{"compound": "Si3H8* + Cl* → SiH3SiH2SiH2* + HCl* on NiSi(111) (Ni/Si termination)", "method": "optB88-vdW//rev-vdW-DF2", "remark": "not checked against measurements", "reaction energy for separately adsorbed reactants and products [eV]": 0.78}
{"compound": "reaction star-C4* → CCC* + C* on Si-terminated MnP-type RhSi(011) (axes b < a < c)", "system": "star-C4: three bare carbon atoms around a fourth", "method": "r2SCAN+rVV10//rev-vdW-DF2", "remark": "not checked against measurements", "reaction energy for separately adsorbed reactants and products [eV]": -0.47}
{"compound": "bare Cu(111)", "system": "reaction BuCN → C5H8N* + H* (by C-H scission; BuCN = pentanenitrile), 0.88 nm² cell", "method": "r2SCAN+rVV10", "remark": "not checked against measurements", "energy of the adsorbed products relative to the separated reactants [eV]": -0.31}
{"compound": "reaction Ni(Me-amd)* → Ni* + Me-amd* on Al/Ni-terminated NiAl(110)", "system": "Me-amd: N,N'-dimethylacetamidinate", "method": "r2SCAN+rVV10//rev-vdW-DF2", "remark": "this method puts whole depositions too far uphill", "reaction energy for separately adsorbed reactants and products [eV]": 0.32}